Formula; Space group; System; Theory; Remark; Formation energy [eV per atom]; measured
Ge1 O4 Sn1; Cmmm; -; SevenNet-0+D3(BJ) (machine-learned potential); -; -1.75; -
In8P3Sb5; P3m1; -; DFT (PBEsol); -; -0.06; -
B2 yttrium antimonide; -; -; DFT (PBEsol); -; -0.88; YSb (NaCl type, Fm-3m): formation enthalpy = -50 kcal/mol
Hf1 N2 Zr1; P-6m2; -; MS-PBEl; -; -1.66; -
Hf1 S2 Zr1; Pmma; -; RPA@r2SCAN; -; -1.69; -
Cd1 In1 Na1 S4 Zn1; P1; ordering with P1 symmetry, 80% of pairs unlike; DFT (PBEsol); doubtful: it relaxed to a cell whose proportions differ from the given one's by over 8%; -0.73; -
Co2 Ni5 Pd1 Pt1; P-1; ordering with P-1 symmetry, 100% of pairs unlike; r2SCAN meta-GGA; -; -0.02; -
C1 Co3 Rh1; Pm-3m; -; DFT-LDA; doubtful: it includes the strain energy of another functional's geometry; 0.23; -
La2 Rb1 Se4 Tl1; P-6m2; -; rSCAN; -; -1.86; -
Ga1 Ni2 Y4 Zn1; R-3m; -; r2SCAN meta-GGA; -; -0.41; -
KTlC2O6; R-3; -; HSE06 hybrid DFT; doubtful: it includes the strain energy of another functional's geometry; -1.40; -
Au1 Ni2 Pd9; P4/mmm; -; MACE-MPA-0 (machine-learned potential); -; 0.01; -